Simulation summary

HSE06 run on Al4CoNiRu2 (space group P4/mmm, no. 123) finished: density of states within about 0.2 eV of the Fermi energy = 0.250 states/eV per atom
PBEsol run on CSi7 (space group R-3m, no. 166) finished: formation enthalpy = 0.4 eV per atom
EAM (force field) run on AlCu3Pt4 (space group I4/mmm, no. 139) (remark: doubtful: it relaxed to a cell whose proportions differ from the given one's by over 8%) finished: C44 = 79.98 GPa, Hill-averaged Poisson ratio = 0.370, polycrystalline P-wave velocity = 4.147 km/s, polycrystalline shear wave velocity = 1.881 km/s, Debye temperature ΘD from the average sound velocity = 265.9 K
r²SCAN run on LuFeNS (space group P4/mmm) (remark: not the ground state) finished: formation enthalpy = -1.0 eV per atom